Simulation summary

Ba8Sr8HfTi15O48 (Imm2), (110) surface / DFT (r2SCAN) / E_surf 1.1 J/m2
hexagonal diplatinum silicide / DFT (r2SCAN) / density 15.90 g/cc / ΔE vs. competing phases 122 meV per atom / cohesive energy (E_coh) 5.99 eV atom⁻¹ / density of states at the Fermi level 0.18 per eV per atom; vs measured: density 16.271 g/cm³ (β, Fe2P type, X-ray density)